Calculated properties

formula & system & theory & remark & result \\
\hline
amorphous Al2O3 between TaN(001) electrodes & model's 8 Al atoms bonded to six O in the amorphous Al2O3 in a stack & PBEsol on r2SCAN geometries & atoms' shifts narrowly missed their lab check; one small model of the interface; the stack has a lower, rebuilt form; the shift's zero is unsure by a few tenths of an eV; the frozen core made Al's shifts 12% off in test molecules & average initial-state contribution to the Al 2p binding-energy shift, measured from the mean line 3 to 5.5 Å into the amorphous Al$_2$O$_3$ from the metal 0.01 eV; lowest aluminum 2p core-level binding-energy shift (initial state) from the average over the amorphous Al$_2$O$_3$ region 3 to 5.5 Å from the metal -0.31 eV; highest aluminum 2p core-level binding-energy shift (initial state) from the average over the amorphous Al$_2$O$_3$ region 3 to 5.5 Å from the metal 0.37 eV \\
second intermediate in the aqueous cleavage of the Si-Si bond of Si(OH)3-Si(OH)3 (a cluster model of silicon) by OH⁻ & 3 further explicit waters, etchant at 1 mol/L, associative path; at this point: with the bond broken and a new group on the center & B3LYP-D4/C-PCM & - & Si–Si(leaving group) distance 4.091 angstrom \\